Calculated properties

[rev-vdW-DF2] SiH₂I* on CsCl-structured RuSi(110), Ru/Si-terminated, precovered with 12.3 O nm⁻², surface cell area 0.97 nm² (remark: this method missed its lab check on clean surfaces; the surface itself rearranges; the layer rearranges into a lower form than its reference; an adsorbed state may be short-lived; the layer has a lower arrangement that the search missed; the search may have missed a lower arrangement of the layer; may include a further rebuilding of the surface): formation energy relative to SiH₄(g), HI(g) and H₂(g) = -1.28 eV, E_ads − E_ads(clean surface), positive if weaker = 1.03 eV
[HSE06 ΔSCF on r2SCAN geometries] hexagonal La₂O₃, pair made of a strontium-on-lanthanum substitution and a silicon-on-lanthanum substitution (SrLa–SiLa), charge -2, atom: O with 1 Si at 1.71 Å, 2 La at 2.50 to 2.57 Å and 1 Sr at 2.75 Å, 1.7 Å from the defect (remark: such values missed their lab check): O 1s binding energy shift with respect to the corresponding site in the pristine bulk = 0.45 eV, O 1s XPS chemical shift vs. the mean of all oxygen sites in the defect-free crystal = 0.58 eV